DFT results

harmonic transition-state theory on r2SCAN+rVV10//rev-vdW-DF2 run on elementary step Ti(C2H5)F3* → TiF3* + C2H5* on Al-terminated γ-phase TiAl(110) (remark: the same calculation in rev-vdW-DF2 missed its lab check on barriers; the energy of spin polarization is rev-vdW-DF2's; the slab's lower magnetic state isn't used) finished: log10 of the backward rate constant in s⁻¹ (300 °C, per site at unit coverages) = 10.2
rev-vdW-DF2 run on HF on bare TiN(111) (Ti termination), coverage 1.08 per nm², reacted: split into F (on Ti) and H (on Ti), 1 F-H bond opened (remark: the same calculation in r2SCAN+rVV10 missed its lab check; other products may be lower) finished: reactive adsorption energy from the gas (negative if exothermic) = -4.01 eV
harmonic transition-state theory on rev-vdW-DF2 run on CHNH2* dissociation to CHNH* + H* on Si-terminated RhSi(011), a MnP-type structure indexed with b < a < c (remark: this method missed its lab check on barriers; the barrier may be too low, as DFT didn't follow the whole path) finished: log10 of the forward rate constant in s⁻¹ (200 °C) = 6.3, log10 of the forward rate constant in s⁻¹ (300 °C) = 7.4, log10 of the forward rate constant in s⁻¹ (400 °C) = 8.2, log10 of the backward rate constant in s⁻¹ (300 °C, per site at unit coverages) = 6.0
r2SCAN run on a-InGaZnO4 model prepared by cooling at 270 K/ps, O atom (bonded to 1 In, 1 Ga and 2 Zn; 2.87 Å from the defect) at interstitial H (charge +1; as a hydroxyl; nearest metals Zn at 2.5 Å, Ga at 2.6 Å, In at 2.6 Å, Zn at 2.9 Å and In at 3.1 Å) (remark: not checked against measurements; a learned potential made the glass; without the cell's charged background, about 0.2 eV higher per unit of positive charge; with the core hole its sign may differ) finished: initial-state O 1s binding-energy shift (relative to its element's mean in the defect-free film) = -0.07 eV, initial-state O 1s binding-energy shift (relative to the same atom without the defect) = 0.07 eV
r2SCAN+rVV10//rev-vdW-DF2 run on bond-breaking step that turns adsorbed CH3CCH2 into adsorbed CH2CCH2 plus hydrogen adatom on Al/Rh-terminated RhAl(110) (remark: the same calculation in rev-vdW-DF2 missed its lab check) finished: activation barrier from the adsorbed reactant = 0.41 eV
HSE06 run on polar orthorhombic (Pca21) ZrO2 with Gd on 6.25% of the cation sites, Ge on 3.12% of the cation sites and compensating vacancies on 1.56% of the O sites, stress-free, one quasi-random Zr29Gd2GeO63 cell, single domain, axis 1 the long one and 3 along the polarization as counted from fluorite (remark: not checked against measurements) finished: piezoelectric constant e31 = -1.04 C/m², piezoelectric constant e32 = -1.37 C/m², piezoelectric constant e15 = 0.01 C/m², piezoelectric constant e24 = 0.74 C/m²
HSE06 (partly with r2SCAN force constants) + T-matrix and Boltzmann transport run on diamond (C), oxygen substitutional (O_{C}), net charge +1, 1 unpaired e⁻, 1E20 defects/cc, free-carrier scattering omitted (remark: the same calculation in r2SCAN missed its lab check on dopants that give free carriers; leaves out scattering by the defect's spin or reorientation; from a small supercell, whose images affect the defect strongly) finished: lattice thermal conductivity at 300 K (with only the defect's mass change) = 2240 W/(m K), lattice thermal conductivity at 300 K (with only the defect's force-constant change) = 1070 W/(m K)
rev-vdW-DF2 run on reaction Al(N(CH3)2)3* → Al(N(CH3)2)2* + N(CH3)2* on Al-terminated RuAl(100) (remark: this method missed its lab check) finished: activation barrier from the adsorbed reactant = 0.80 eV, energy of the transition state relative to the gas-phase reactant = -2.16 eV
HSE06 ΔSCF run on amorphous HfO2/amorphous SiO2 heterostructure, Si atom (bonded to 3 O at 1.66 to 1.70 Å and 1 Hf at 2.86 Å; 1.4 Å from the defect's centre; 0.9 Å into the amorphous SiO2 from the interface) at an O vacancy (charge 0; 0.3 Å into the amorphous HfO2 from the interface) in a stack (remark: atoms' shifts narrowly missed their lab check; one small model of the interface; the frozen core made Si's shifts 12% too large in test molecules) finished: core-level Si 2p binding-energy shift (relative to the same atom without the defect) = -1.35 eV
harmonic transition-state theory on r2SCAN+rVV10//rev-vdW-DF2 run on dissociation of SiIOC(CH3)(CHC(CH3)(O))* into acac* and SiI* on Si-terminated IrSi(011) (b < a < c setting), acac: acetylacetonate (remark: the same calculation in rev-vdW-DF2 missed its lab check on barriers; a much lower path may exist) finished: log10 of the forward rate constant in s⁻¹ (200 °C) = -1.5, log10 of the forward rate constant in s⁻¹ (300 °C) = 1.3, log10 of the forward rate constant in s⁻¹ (400 °C) = 3.2
scalar-relativistic ωB97M-V run on an isolated pair of neutral C and Ta atoms, lowest electronic state found, relative to the separate atoms (remark: not checked against measurements) finished: interaction energy (0.5 Å apart) = 666.4 eV, interaction energy (0.6 Å apart) = 370.5 eV, interaction energy (0.7 Å apart) = 211.4 eV
scalar-relativistic r2SCAN run on neutral He atom interacting with a neutral Mg atom in vacuum, pair energy minus the sum of the isolated-atom energies, lowest state found (remark: not checked against measurements) finished: interaction energy (3.25 Å apart) = 0.059 eV
r2SCAN+rVV10 run on OH-bearing a-Ta2O5 + 0.8 HF(ads)/nm² in a rearranged geometry, simulation cell with a 1.27 nm² cross-section parallel to the surface (remark: one patch of a glass that a learned potential made) finished: shift of the vacuum level from the unmodified surface (against the potential deep in the slab) = 0.33 eV
DD-r2SCAN run on AsGa, boron-for-arsenic substitution (B_{As}), energetically preferred configuration in each charge state finished: relaxation volume (charge -2, Fermi level at the valence band top) = -17.3 Å³, relaxation volume (charge -2, Fermi level at the conduction band bottom) = -53.8 Å³, slope of the formation energy with tensile biaxial strain in the (001) plane (charge -2, Fermi level at the valence band top) = 93 meV/%, slope of the formation energy with tensile strain under uniaxial stress along [110] (charge -2, Fermi level at the valence band top) = 46 meV/%
r2SCAN+rVV10 run on Al(111)/wz-Al0.67Sc0.33N(0001)/Al(111) heterostructure under short-circuit conditions, 8 cation planes thick, ordered alloy with zigzag chains of the rarer cation, fcc Al strained to fit the film, abrupt single-domain model, with 1/3 H added for each outermost cation at its top interface (remark: not checked against measurements; an electrode reconstructed) finished: difference between the polarities in the two interfaces' mean electron barrier (polarized up minus down) = -0.22 eV, energy difference between the polarities (polarized up minus down) = -0.09 J/m², voltage on the top electrode that makes both polarities equally stable (to first order) = 0.04 V
HSE06 run on OZn, defect pair of an oxygen vacancy defect and a lithium-for-zinc substitution (Vac_{O}–Li_{Zn}), energetically preferred configuration in each charge state (remark: a charge isn't stable at this strain; not checked against measurements) finished: change in formation energy at +2% biaxial strain in the (001) plane (charge -1, Fermi level at the valence band top) = 138 meV